First-principles data

According to DFT (PBEsol), the band of the Hf-N stretch of N bonded to two C and Hf (mixed with the rock of CH3 bonded to N; symmetric N-C stretch of CH3 bonded to N; the higher in wavenumber of 2 such; one mode per cell) at the reacting site before the step O-H* + O-Hf(C5H5)(NMe2)2* → (O)2Hf(C5H5)(NMe2)* + HNMe2 (earlier: HfCp(NMe2)3 binds at O-H and loses NMe2 as HNMe2) on a-SiO<sub>2</sub> with 4.1 surface OH sites per nm² (1.5 nm² cell) (remark: one small patch, and a learned potential made the glass) has an average length of the stretching bonds of 1.999 Å.